DFT results

crystal	symmetry	case	functional	result
Cu2HgSe2	P-4m2	-	r²SCAN+rVV10	calculated bandgap energy 0.00 eV
RaNi2As2	I4/mmm	-	DFT-r2SCAN	solar absorptance of a flat surface 50 %; light transmittance τ_v of a layer of thickness 200 nm under daylight illumination 0.0 %
NaAlO2	I-42d	-	DFT-r2SCAN	high-frequency dielectric constant 2.52; lowest zone-centre optical mode frequency 145 cm⁻¹; frequency of the highest optical mode at the Γ point (LO–TO splitting included) 918 cm⁻¹; mean polar phonon frequency 203 cm⁻¹
CaGeP2S6	P21	gap: HSE06	the Bethe-Salpeter equation (on r²SCAN's bands)	Bethe-Salpeter binding energy E_b of the first singlet exciton 0.422 eV; first bright exciton energy above S_1 315 meV; energy of the first non-dark singlet exciton relative to the lowest singlet 0.000 meV; singlet–triplet energy gap ΔE_ST 230.3 meV
Hg2SnF6	P-1	-	r²SCAN+rVV10	total magnetic moment per atom 0.00 μ_B/atom
TlBiO2	Pm	-	HSE06 with spin-orbit coupling	HSE06 Rashba coefficient α_R at the VBM 0.07 eV Å; overall weight of one spin axis in the CB-edge spin texture with the HSE06 hybrid functional 73 %; HSE06 lowest direct band gap minus fundamental band gap, both including spin–orbit coupling 0.49 eV; HSE06-calculated overall uniaxial share of spin polarisation at the valence band edge 81 %; valley splitting Δ_v of the valence band edge at the HSE06 level 0.000 meV
RbC4H	R-3m	-	r²SCAN+rVV10	formation energy from the elements -0.04 eV per atom
C5H4	C2/m	-	DFT-HSE06	calculated bandgap energy 4.26 eV